- orthorhombic Si$_3$Ge$_2$C$_3$ (Fmm2, orthorhombic): PET-OMat-S (machine-learned potential) bulk modulus 148 GPa
- rhombohedral La$_4$Hf$_3$ZrO$_{14}$ (R$\bar{3}$m, rhombohedral): MACE-MPA-0 (machine-learned potential) bulk modulus 170 GPa
- Fe (Fm-3m): DFT-PBEsol (remark: doubtful) bulk modulus 320 GPa [experimental value: Fe (bcc, Im-3m): bulk modulus = 160 GPa]
- orthorhombic WMo2ReSe8 (Imm2, no. 44): GFN1-xTB (tight binding) (remark: doubtful: it relaxed to a cell whose proportions differ from the given one's by over 8%) bulk modulus 43 GPa
- Li2Zn3Te4 (P-43m): SevenNet-0 (machine-learned potential) bulk modulus 32 GPa
- monoclinic Al$_3$GaP$_4$ (Pm, monoclinic): DFT-PBEsol bulk modulus 86 GPa
- Rb4PdPtC4 (C2/m): DFT-PBEsol bulk modulus 38 GPa
- monoclinic Tl$_2$ZnI$_2$Cl$_2$ (P2$_1$, monoclinic): AM05 bulk modulus 14 GPa
- orthorhombic HfTiN (Cmmm, orthorhombic): MACE-MPA-0 (machine-learned potential) bulk modulus 210 GPa
- Sc3CuRu2 (P-3m1): PET-MAD-S 1.6 (machine-learned potential) bulk modulus 118 GPa
- LaYV2O8 (I-4m2): PET-OMat-S+D3(BJ) (machine-learned potential) bulk modulus 120 GPa
- tetragonal FeCo$_2$Ni (P4/mmm, tetragonal): MEAM (force field) bulk modulus 224 GPa
- B2 ScRu: DFT-PBE bulk modulus 144 GPa
- HfNbW2C3 (R3m): PET-OMat-S (machine-learned potential) bulk modulus 264 GPa
- monoclinic Na$_4$SiGeO$_6$ (Cm, monoclinic): MACE-MPA-0 (machine-learned potential) bulk modulus 58 GPa
- trigonal Ti$_3$W$_3$Al$_2$C$_4$ (P$\bar{3}$m1, trigonal): PET-OMat-S (machine-learned potential) bulk modulus 186 GPa
- tetragonal Na$_4$BaS$_2$I$_2$ (P4/mmm, tetragonal): PET-OMat-S (machine-learned potential) bulk modulus 18 GPa
- orthorhombic GaB$_3$Sb$_2$P$_2$ (Cmm2, orthorhombic): WC bulk modulus 106 GPa
- PtOSe (P3m1): r2SCAN+rVV10 bulk modulus 91 GPa
- WO3 (P4/nmm): CHGNet 0.3.0 (machine-learned potential) bulk modulus 164 GPa [experimental value: WO3 (P21/c): bulk modulus = 27 GPa]
- triclinic Mg$_2$Zn$_2$Br$_3$Cl$_5$ (P1, triclinic): PET-OMat-S+D3(BJ) (machine-learned potential) bulk modulus 23 GPa
- monoclinic Bi$_2$As$_2$Se$_3$Te$_3$ (Pm, monoclinic): PET-OMAD-S+D3(BJ) (machine-learned potential) bulk modulus 51 GPa
- monoclinic Ru$_2$TeSe$_3$ (P2$_1$, monoclinic): PET-OMat-S (machine-learned potential) bulk modulus 131 GPa
- hexagonal Zr$_3$C$_2$N (P6$_3$22, hexagonal): DFT-PBEsol bulk modulus 241 GPa
- tetragonal ZnIn$_2$Se$_4$ (I$\bar{4}$, tetragonal): PET-OMat-S+D3(BJ) (machine-learned potential) bulk modulus 34 GPa
- In3AlN4 (Pm): DFT-PBE bulk modulus 136 GPa
- Pd: DFT-PBEsol bulk modulus 216 GPa [experimental value: bulk modulus = 180.8 GPa (fcc)]
- trigonal Ga$_3$Sc$_2$AlPN$_5$ (P3, trigonal): MACE-MPA-0 (machine-learned potential) bulk modulus 102 GPa
- rhombohedral InGaS$_3$ (R3c, rhombohedral): DFT-PBEsol bulk modulus 87 GPa
- monoclinic PtPd$_2$NiSi$_2$Ge$_2$ (Pm, monoclinic): PET-OMat-S (machine-learned potential) bulk modulus 140 GPa
- monoclinic Zn$_4$CdHgS$_6$ (Pm, monoclinic): MACE-MPA-0+D3(BJ) (machine-learned potential) bulk modulus 70 GPa
- D03 Mg$_3$La: DFT (r2SCAN) bulk modulus 39 GPa